{"compound": "monoclinic Ag1 Au1 Pd4 Sn4", "space_group": "Pm", "method": "DFT-r2SCAN", "bulk modulus [GPa]": 114}